DFT results

* Al2 Cu2 S3 Te1 (space group C2), +2.25% biaxial strain in the (100) plane: PET-MAD-S 1.6 (machine-learned potential) E_strain 4.941 meV per atom, average in-plane stress (tensile positive) 1.704 GPa
* Mg1 O2 Zn1 (space group P-6m2), +2.4% uniaxial strain along [1-100]: LDA E_strain 1.961 meV per atom, σ (uniaxial, tension positive) 2.561 GPa
* Heusler Co2MnGa, +4.5% uniaxial strain along [111]: PET-OMat-S (machine-learned potential) E_strain 20.73 meV per atom, σ (uniaxial, tension positive) 11.87 GPa
* Al3 Cu1 Ni1 Pt1 (space group P3m1), +1.2% uniaxial strain along [1-100]: EAM (force field) E_strain -6.289 meV per atom, σ (uniaxial, tension positive) -8.778 GPa
* rock-salt ZnO, -0.5% uniaxial strain along [001]: TPSS E_strain 0.273 meV per atom, σ (uniaxial, tension positive) -0.835 GPa
* In1 O4 Ta1 (space group Cmmm), +4.5% biaxial strain in the (001) plane: revTPSS E_strain 43.79 meV per atom, average in-plane stress (tensile positive) 12.09 GPa
* As1 Ba1 Ge1 Rh2 (space group I4mm), -1.5% biaxial strain in the (001) plane: MACE-MPA-0 (machine-learned potential) E_strain 3.708 meV per atom, average in-plane stress (tensile positive) -1.841 GPa
* Fr1 In1 O2 (space group I-42d), +2% uniaxial strain along [100]: SCAN+rVV10 E_strain 1.861 meV per atom, σ (uniaxial, tension positive) 1.504 GPa